First-principles data

crystal & symmetry & system & method & remark & result & expt. \\
\hline
ordered Ta$_{0.5}$Nb$_{2.5}$CN$_2$ & C2/m & (010) plane strained biaxially by +1.6% & DFT-r2SCAN & - & electronic density of states near the Fermi level (within about 0.4 eV) 0.354 states/eV per atom; strain energy E$_s$ 9.505 meV/atom; average in-plane stress (σ$_{xx}$ + σ$_{yy}$)/2 (tensile > 0) 8.542 GPa & - \\
intermetallic HfNi$_{12}$Ga$_3$ & P4/mmm & +2% (001) biaxial strain, out-of-plane dimension fixed & DFT (LDA) & doubtful & electronic density of states near the Fermi level (within about 0.4 eV) 0.787 states/eV per atom; spin polarization near the Fermi level -5.28 % & - \\
NbTi$_2$W$_3$N$_6$ (niobium titanium tungsten nitride) & P3m1 & at 2.5 GPa & DFT-PBE & - & electronic density of states near the Fermi level (within about 0.4 eV) 0.405 states/eV per atom & - \\
ordered W$_{0.5}$Mo$_{0.5}$GeSi & Cm & (010) plane strained biaxially by -1% & DFT-PBE & - & electronic density of states near the Fermi level (within about 0.4 eV) 0.192 states/eV per atom; strain energy E$_s$ 3.914 meV/atom; average in-plane stress (σ$_{xx}$ + σ$_{yy}$)/2 (tensile > 0) -4.386 GPa & - \\
Pb$_3$HfNb$_2$O$_9$ (lead hafnium niobium oxide) & Cmmm & - & LAK & - & electronic density of states near the Fermi level (within about 0.4 eV) 0.307 states/eV per atom & - \\
WMoS$_3$O & P1 & - & DFT-PBEsol & doubtful: the cells may differ in a second way, such as a distortion that only some of them made, so their differences needn't come from the stated change & electronic density of states near the Fermi level (within about 0.4 eV) 0.334 states/eV per atom; relative energy vs. Amm2 ordering -72.05 meV/atom & - \\
Bi$_2$Se (bismuth selenide) & P$\bar{3}$m1 & +2.4% (10$\bar{1}$0) biaxial strain, out-of-plane dimension fixed & DFT-PBEsol & doubtful & electronic density of states near the Fermi level (within about 0.4 eV) 0.451 states/eV per atom & - \\
CoNi$_4$Si$_{10}$ (cobalt nickel silicide) & I4/m & (001) plane strained biaxially by +1% & DFT (LDA) & - & electronic density of states near the Fermi level (within about 0.4 eV) 0.238 states/eV per atom & - \\
Ta2NbV3N6 & P-6 & +3% biaxial strain in the (0001) plane & vdW-DF-C09 & doubtful: the average over energy may be far from the value at the Fermi level itself, and can even change the other way & electronic density of states near the Fermi level (within about 0.4 eV) 0.242 states/eV per atom & - \\
magnetite (Fe$_3$O$_4$) & - & - & DFT-r2SCAN & - & electronic density of states near the Fermi level (within about 0.4 eV) 0.430 states/eV per atom; highest spin moment of any atom 3.788 Bohr magnetons & ordered moment = 3.82 μB (for Fe, A site, polarized neutron diffraction) \\
TlCd & Pmma & on the lattice of MgCd & DFT-PBEsol & - & electronic density of states near the Fermi level (within about 0.4 eV) 0.346 states/eV per atom; ħω_p (directional average) 9.249 eV; bulk resistivity × MFP, directional mean 8.211 10⁻¹⁶ Ω m² & - \\
HfTa$_2$Nb$_2$C$_5$ (hafnium tantalum niobium carbide) & P1 & Cm site ordering & AM05 & - & electronic density of states near the Fermi level (within about 0.4 eV) 0.310 states/eV per atom & - \\
WSnS$_2$Te$_2$ & Imm2 & - & DFT-PBE & - & electronic density of states near the Fermi level (within about 0.4 eV) 0.439 states/eV per atom & - \\
Cd$_3$Sn$_5$Se$_8$ (cadmium tin selenide) & Fmm2 & - & rev-vdW-DF2 & doubtful & electronic density of states near the Fermi level (within about 0.4 eV) 0.216 states/eV per atom & - \\
intermetallic Pt$_2$TiCu$_9$ & P4/mmm & - & DFT (LDA) & - & electronic density of states near the Fermi level (within about 0.4 eV) 0.620 states/eV per atom & - \\
Ca$_5$Ge$_3$H & I4/mcm & under +2.25% shear between [100] and [001] & DFT-PBE & doubtful & electronic density of states near the Fermi level (within about 0.4 eV) 0.428 states/eV per atom & - \\
W$_5$GeSi$_2$ & Ima2 & - & DFT-PBEsol & doubtful: the average over energy may be far from the value at the Fermi level itself, and can even change the other way & electronic density of states near the Fermi level (within about 0.4 eV) 0.570 states/eV per atom & - \\
antiperovskite Mn3GaC & Pm-3m & spins ferromagnetic & DFT-r2SCAN & - & electronic density of states near the Fermi level (within about 0.4 eV) 0.726 states/eV per atom; spin polarization near the Fermi level -15.84 %; highest spin moment of any atom 2.791 Bohr magnetons & Mn3GaC (cubic, Pm-3m): ordered moment = 1.8 μB (for Mn, 4.2 K) \\
L10 MnNi & P4/mmm & at 3 GPa & DFT-PBEsol & doubtful: the run may have ended in a false, metastable or unconverged electronic or spin state & electronic density of states near the Fermi level (within about 0.4 eV) 0.932 states/eV per atom; highest spin moment of any atom 2.831 Bohr magnetons & - \\
ordered Zr$_{1.5}$Ti$_{0.5}$NbN$_3$ & Pm & - & DFT-PBE & - & electronic density of states near the Fermi level (within about 0.4 eV) 0.385 states/eV per atom & - \\
Li2Cr3SeO8 & R-3m & - & revTPSS & doubtful & electronic density of states near the Fermi level (within about 0.4 eV) 0.110 states/eV per atom; spin polarization near the Fermi level 99.93 % & - \\
WMo$_5$N$_6$ (tungsten molybdenum nitride) & P$\bar{3}$m1 & - & DFT-PBE & - & electronic density of states near the Fermi level (within about 0.4 eV) 0.484 states/eV per atom & - \\
Ta$_5$Si$_3$ (tantalum silicide) & P6$_3$/mcm & in the Mo$_5$Si$_3$ lattice & RPBE & doubtful: the average over energy may be far from the value at the Fermi level itself, and can even change the other way & electronic density of states near the Fermi level (within about 0.4 eV) 0.572 states/eV per atom & - \\
ordered W$_{0.75}$Mo$_{0.25}$Se$_{0.75}$Te$_{1.25}$ & Pm & uniaxially strained by -0.8% along [010] & r²SCAN+D3(BJ) & - & electronic density of states near the Fermi level (within about 0.4 eV) 0.224 states/eV per atom & - \\